DFT results

- potassium lanthanum bismuth oxide KLaBi2O6 [R3]: r²SCAN largest coupling k² of a plate's longitudinal thickness vibration 14.9 %, largest longitudinal piezoelectric strain coefficient d 28.8 pC/N, largest longitudinal piezoelectric stress coefficient 2.26 C/m², largest longitudinal piezoelectric voltage coefficient g 81.8 mV m/N, hydrostatic piezoelectric coefficient 19.7 pC/N, largest piezoelectric shear coefficient of any cut 26.1 pC/N
- LaSbO2Se [I4mm]: r²SCAN largest coupling k² of a plate's longitudinal thickness vibration 16.9 %, largest longitudinal piezoelectric stress coefficient 2.83 C/m², hydrostatic piezoelectric coefficient 9.7 pC/N
- LaBiO2Se [I4mm]: r²SCAN largest coupling k² of a plate's longitudinal thickness vibration 14.1 %, largest longitudinal piezoelectric stress coefficient 2.32 C/m²
- AgI [F-43m]: r²SCAN largest coupling k² of a plate's longitudinal thickness vibration 2.3 %, largest longitudinal piezoelectric strain coefficient d 15.2 pC/N, largest longitudinal piezoelectric stress coefficient 0.23 C/m², largest longitudinal piezoelectric voltage coefficient g 239.4 mV m/N, hydrostatic piezoelectric coefficient 0.0 pC/N, largest piezoelectric shear coefficient of any cut 26.3 pC/N